Simulation summary

When a C atom (in C4H9S; bonded to 2 H, C and S) of reacted BuSH (split into C4H9S (on Mo) and H (on Mo)) on O(2×1)/Mo(110) with threefold-hollow adsorption at θ_O = 0.5 (coverage 0.89 per nm²) is calculated with RPBE ΔSCF on r2SCAN+rVV10 geometries (remark: its lab check passed, but had no case like this; other products may be lower), the binding energy E_b of the carbon 1s level with respect to the Fermi energy after calibration to one experimental line is 284.63 eV.

We ran r²SCAN on an extra K atom in amorphous W2N (relaxed from the largest voids, mean over sites) (remark: a learned potential made the glass) and found that its net Bader charge on K in the relaxed resting position is 0.69 e, its volume enclosed by the zero-flux surfaces around K at its equilibrium site is 14.2 Å³, its m_K at the local minimum is 0.0 Bohr magnetons and its d_NN of K at its relaxed site is 2.51 angstrom.

When the V_{O}–Si_{Hf} complex in m-hafnium oxide (charge 0, on the O site with 3 Hf at 2.04 to 2.14 Å) is calculated with r²SCAN, the Bader charge of one O atom 4.0 Å from the defect center is -1.36 e and the Bader charge of one O atom 5.1 Å from the defect center is -1.34 e.

We ran r2SCAN-D4/SMD//B3LYP-D4 on the conversion of CH3C(O)OOH and GeH(GeH3)(SiH3)2 to CH3COOH and GeH(SiH3)2(OGeH3) in an aqueous medium (undissociated molecules at 1 mol/L in pure water, no explicit solvent) (remark: checked against only a few measurements) and found that its G(products) − G(reactants) at 25 °C is -316.9 kJ/mol.

We ran GGA-PBEsol on polar orthorhombic (Pca21) ZrO2 with Al on 6.25% of the cation sites and compensating vacancies on 1.56% of the O sites ((111) film at 0% biaxial strain, one quasi-random Zr30Al2O63 cell, single domain, axis 1 the long one and 3 along the polarization as counted from fluorite) (remark: not checked against measurements; functionals disagree widely) and found that its out-of-plane d33,f of a substrate-clamped film is -4.17 pm/V.

When triethylaluminium adsorbed on clean (0001) surface of ruthenium (1.01 nm² cell, gas at 10 Pa) is calculated with transition-state theory on optB88-vdW//r2SCAN+rVV10 (remark: not checked against measurements), the lg θ_eq for molecular adsorption at 250 °C, with no reactions considered is 0.0.

We ran LAK on r2SCAN geometries on an O atom (bonded to 1 In and 2 Ga; 2.74 Å from the defect) at interstitial H (charge -1; as H on metal; nearest metals Ga at 1.7 Å, Ga at 1.8 Å, Ga at 2.5 Å, In at 2.8 Å and Ga at 3.2 Å) in a-InGaZnO4 obtained at a quenching rate of 270 K ps⁻¹ (remark: such values missed their lab check; a learned potential made the glass; usually not the lowest form at this charge; includes a lasting rearrangement of the glass) and found that its ¹⁷O QCC (C_Q) is 4.91 MHz.

We ran GGA-PBEsol on a cluster of 2 Sn atoms on a MoS2 monolayer (lowest form found, unreacted with the surface) (remark: the same calculation in r2SCAN+rVV10 missed its lab check; the program warned about an electronic state) and found that its E_b/n relative to isolated gas-phase atoms (positive = bound) is 2.12 eV.

We ran PBEsol + non-self-consistent spin-orbit coupling on rescaled r2SCAN geometries on a suspended (001)-oriented film, 0.59 nm in thickness, of niobium arsenide [No. 109] (4 atomic layers, unlike faces with the top one Nb-terminated, with 8.3 Cl atoms/nm² adsorbed in an ordered layer on the top face, 300 K, current along the less conductive in-plane <100> axis) (remark: not checked against measurements) and found that its ballistic conductance divided by width (G_b/W) is 2.16 G₀/nm, its Sharvin conductance per unit cross section G_Sh/A is 0.287 ×10¹⁵ S/m², its specific ballistic conductance (G/A) divided by its bulk value is 6.18 and its σ/σ_bulk (same constant τ) is 2.91.

When the tetragonal (P42/nmc) phase of HfO2 doped with Tb on 12.5% of cation sites, with 3.12% of the O sites vacant for charge compensation (stress-free, one quasi-random Hf28Tb4O62 cell) is calculated with r2SCAN+rVV10 (remark: the tetragonal cell is distorted, and is tetragonal only on average; the cell is held, and may deform if free), the effective polar phonon frequency ω_eff is 222 1/cm.

When an O vacancy near the interface of HfO2 on Si(001) (4.2 Å into the amorphous HfO2 from interface 2, the lower (001) face of Si against HfO2, at a site bonded to 3 Hf) is calculated with r²SCAN (remark: one site in one model; one charge is only metastable; the defect moves or rebonds away from this site; not converged with the cell's size; a lower structure may be missing; the same calculation in HSE06 missed its lab check), the thermodynamic charge-state transition energy (+2/+1) from the top of the silicon valence band is 2.03 eV and the thermodynamic charge-state transition energy (+2/0) from the top of the silicon valence band is 1.39 eV.

We ran LAK on r2SCAN geometries on an O atom (bonded to 1 In and 2 Ga; 3.72 Å from the defect) at interstitial H (charge +1; as a hydroxyl; nearest metals Zn at 2.5 Å, In at 2.6 Å, Ga at 2.7 Å, In at 2.8 Å and Zn at 2.9 Å) in amorphous phase of In-Ga-Zn-O with 1:1:4 cation stoichiometry (remark: such values missed their lab check; a learned potential made the glass) and found that its ¹⁷O QCC (C_Q) is 4.17 MHz.